Calculated properties

Crystal	System	Theory	Remark	Initial-state part of the F 1s shift (relative to F bonded to Ta in gaseous TaF5, a mean over 5 such atoms, after adding the adsorbate-free surface's work function) [eV]
bare Cu(111) slab	F atom (bonded to Ta; F-Ta 1.84 Å) of intact adsorbed TaF5, 1.14 nm⁻² coverage	r2SCAN ΔSCF on r2SCAN+rVV10 geometries	not checked against measurements	-0.15